Calculated properties

Within rev-vdW-DF2, the reaction RhH(CO)4* → Rh(CO)4* + H* on Rh(111) precovered with 6.0 NH per nm² (1.01 nm² cell) (remark: the layer rearranges into a higher form than its reference, and a lower one may exist) is found to have a breaking Rh-H bond distance at the TS of 2.35 angstrom, a magnitude of the TS imaginary frequency with the slab atoms held fixed of 123 cm^-1, a transition-state net Bader charge of the adsorbate of -0.75 e and a zero-point energy contribution to the forward activation barrier of -0.01 eV.